With r2SCAN meta-GGA, we obtain for Ni4 Pt1 Sc1 (F-43m, #216) a spin-wave stiffness coefficient of 474 meV Å² and an exchange constant A of 4.7 pJ/m.
Calculations on carbon at the oxygen position in beta-K2SO4-type Ba2SiO4 (on the 4c site with fractional coordinates (0.49, 0.25, 0.58)) with r²SCAN with HSE06 band edges yield a zero-phonon line for electron capture in charge state +1 of 3.66 eV.